Computed values

## MgGeO$_2$ [Pnma], (001) slab, 15.1 Å slab
SCAN results
remark: doubtful: it includes the strain energy of another functional's geometry
surface energy per unit area: 0.55 J/m²

## ferroelectric LiTaO3 [R3c], (11-20) surface, 7.6 Å film
CHGNet 0.3.0 (machine-learned potential) results
surface energy per unit area: 1.03 J/m²

## Th2S3-type titanium(III) oxide [Pnma], (001) slab, 16.4 Å slab
MACE-MPA-0 (machine-learned potential) results
surface energy per unit area: 1.38 J/m²

## L12 NiFe$_3$, (111) slab, 6.0 Å slab
MEAM (force field) results
surface energy per unit area: 2.01 J/m²

## Li3N-type sodium nitride, (11$\bar{2}$0) slab, 6.6 Å slab
SevenNet-l3i5 (machine-learned potential) results
surface energy per unit area: 0.30 J/m²

## NbTaC$_2$ [R$\bar{3}$m], (11$\bar{2}$0) slab, 6.3 Å slab
WC results
remark: doubtful: it includes the strain energy of another functional's geometry
surface energy per unit area: 3.59 J/m²

## Ti$_2$SiGe$_3$ [C2], (100) slab, 4.3 Å slab
PET-OMAD-S (machine-learned potential) results
surface energy per unit area: 1.35 J/m²

## SnGeSb$_2$Se$_2$Te$_3$ [Cm], (010) slab, 8.9 Å slab
rSCAN results
remark: doubtful: it includes the strain energy of another functional's geometry
surface energy per unit area: 0.20 J/m²

## CdAg$_5$Mg$_4$ [P4/mmm], (110) slab, 4.8 Å slab
r2SCAN+rVV10 results
remark: doubtful: it includes the strain energy of another functional's geometry
surface energy per unit area: 1.01 J/m²

## InSc$_4$N$_5$ [C2/m], (100) slab, 18.4 Å slab
LDA results
remark: doubtful: it includes the strain energy of another functional's geometry
surface energy per unit area: 3.46 J/m²

## RhLi$_4$H$_4$ [I4/m], (001) slab, 4.1 Å slab
LDA results
surface energy per unit area: 0.90 J/m²

## PbSbAsO$_6$ [P312], (11$\bar{2}$0) slab, 10.4 Å slab
GGA-PBE results
surface energy per unit area: 0.72 J/m²

## rock-salt indium arsenide [Fm$\bar{3}$m], (001) slab, 16.9 Å slab
PW91 results
remark: doubtful
surface energy per unit area: 0.38 J/m²
lab value: InAs (F-43m): surface energy = 0.43 J/m² (single crystal, (110) face, indentation)

## InGaNAs [R3m], (11-20) surface, 3.8 Å film
PET-MAD-S 1.6 (machine-learned potential) results
surface energy per unit area: 0.56 J/m²

## CdZnSe$_2$ [R3m], (11$\bar{2}$0) slab, 8.3 Å slab
PET-OMat-S (machine-learned potential) results
surface energy per unit area: 0.24 J/m²

## Ti4CN [I-4m2], (100) surface, 6.2 Å film
LDA results
surface energy per unit area: 2.26 J/m²

## MoPt2-type Pt$_2$V, (001) slab, 16.9 Å slab
GGA-PBE results
surface energy per unit area: 2.19 J/m²

## SrPtGe3 [I4mm], (100) surface, 9.0 Å film
GGA-PBEsol results
surface energy per unit area: 0.86 J/m²

## CoMn [P$\bar{6}$m2], (11$\bar{2}$0) slab, 4.9 Å slab
LDA results
remark: doubtful: it includes the strain energy of another functional's geometry
surface energy per unit area: 4.02 J/m²

## beta-ZrSi [Cmcm], (001) surface, 5.7 Å film
LDA results
remark: doubtful: it includes the strain energy of another functional's geometry
surface energy per unit area: 2.09 J/m²

## β-tin silicon, (001) slab, 4.0 Å slab
LDA results
surface energy per unit area: 1.06 J/m²
lab value: Si (Fd-3m): surface energy = 1.23 J/m² ({111} implied)

## D03 LaMg$_3$, (110) slab, 10.5 Å slab
PET-OMAD-S (machine-learned potential) results
surface energy per unit area: 0.68 J/m²

## chalcopyrite copper aluminum diselenide, (110) slab, 3.9 Å slab
GGA-PBEsol results
surface energy per unit area: 0.39 J/m²

## perovskite barium zirconium sulfide [Pnma], (001) slab, 3.5 Å slab
SevenNet-0 (machine-learned potential) results
surface energy per unit area: 0.64 J/m²